{"formula": "Ca1 Pt2 Sr1 Zn2", "sg": "P-3m1, #164", "xc": "DFT (r2SCAN)", "average volume per atom [A^3/atom]": 22.0}
{"formula": "Be1 Cs2 O2", "sg": "P21/c, #14", "xc": "r2SCAN shifted to the HSE06 gap", "refractive index at 589 nm for light polarized at 12° to a": 1.74, "RI at 589 nm (along b)": 1.75, "refractive index at 589 nm at 54° to the c axis": 1.81}
{"formula": "B2 Sb1 Ti5", "sg": "I4/mcm, #140", "xc": "DFT (r2SCAN)", "B_0 [GPa]": 141}
{"formula": "Ag3 Pd1 Sn4 Sr2", "sg": "P-4m2, #115", "xc": "DFT (r2SCAN)", "ρλ product along the least favorable axis [×10⁻¹⁶ Ω m²]": 29.8}